First-principles data

r2SCAN with HSE06 band edges run on sodium zinc orthophosphate in P21/c, No. 14, native zinc interstitial (remark: further charges may be stable) finished: N_unpaired (q = +2) = 0.00, N_unpaired (q = +1) = 1, N_unpaired (q = 0) = 0.00